Computed values

| compound | space group | case | functional | remark | log₁₀ solubility of He (He/host atomic ratio) at 100 °C | log₁₀ solubility of He (He/host atomic ratio) at 400 °C | log₁₀ solubility of He (He/host atomic ratio) at 800 °C |
|---|---|---|---|---|---|---|---|
| ScAl | Pm3̄m | interstitial helium (Heᵢ), in equilibrium with helium at 1 bar, assuming no compound precipitates | r²SCAN+rVV10 on rescaled r²SCAN geometries | not checked against measurements | -46.0 | -28.2 | -19.9 |